## SiO$_2$(101) (α-cristobalite) terminated by 2.4 OH and 2.4 trimethylsilyloxy groups per nm², band of the antisymmetric C-H stretch of CH3 bonded to Si (24 modes per cell), 1.6 nm² per periodic cell
PBEsol results
remark: not checked against measurements; one of several forms of this termination; rough, from few k-points
infrared intensity (per cell, summed over both in-plane directions): 77 km/mol

## Si(001)-2×1 surface without adsorbates, band of the rock of SiH2 bonded to two Si (mixed with the wag of H bonded to two Si; motion of the slab's own bonds; one mode per cell) at the reacting site after the step Si2H6(g) → Si2H5* + H* (at the two atoms of one dimer (bare Si and bare Si)), 2.4 nm² per periodic cell
r²SCAN+rVV10 results
remark: not checked against measurements; this method's intensities are noisy on Si and Ge, and weak ones by twofold or more; the product may have lower forms
infrared intensity (per cell, field normal to the surface): 1.1 km/mol

## β-Si$_3$N$_4$(0001) surface terminated with 6.0 NH$_2$ and 6.0 NH per nm², band of the N-H stretch of weakly hydrogen-bonded NH2 bonded to Si (one mode per cell) at the reacting site after the step N-HfCl3* + NH3 → N-HfCl2(NH2)* + HCl (earlier: HfCl4 binds at N-H and loses Cl as HCl), 1.5 nm² per periodic cell
r²SCAN+rVV10 results
remark: not checked against measurements; the product may have lower forms
infrared intensity (per cell, field normal to the surface): 9.2 km/mol

## AlN(0001) covered by 3/4 ML OH + 1/4 ML H$_2$O at Al atop sites, band of the scissor of OH2 bonded to Al (the lower in wavenumber of 2 such; 2 modes per cell), 1.0 nm² per periodic cell
rev-vdW-DF2 results
remark: not checked against measurements; the slab has an unscreened polarization field
infrared intensity (per cell, field normal to the surface): 27 km/mol